Simulation summary

Crystal; Case; Method; Remark; Result
OH- and H-passivated Ge(100)-2×1 (one of each per dimer, OH lining one side of the row and H the other); "Zr atom (in Cl3Zr; bonded to 3 Cl, and to 2 O of the surface) of reacted ZrCl4 (split into Cl3HOZr (with OH from the slab, on O) and Cl (on Ge)), at a coverage of 0.78/nm²"; r2SCAN on r2SCAN+rVV10 geometries; other products may be lower; net Bader charge of the zirconium atom in the ground state 2.47 e
hydroxylated monoclinic ZrO2(-111) surface (4.5 bridging OH/nm²); "surface Zr atom (bonded to 6 O, and to N of the adsorbate; 1.2 Å below the adsorbate-free surface's top heavy atom) beside the adsorbed product of the step O-H* + SiH(NMe2)3 → O-SiH(NMe2)2* + HNMe2, at a coverage of 0.75/nm²"; r2SCAN on r2SCAN+rVV10 geometries; the product may have lower forms; "net Bader charge of the zirconium atom in the ground state 2.66 e; Bader charge on core-ionised Zr, counting the hole's positive charge 2.67 e"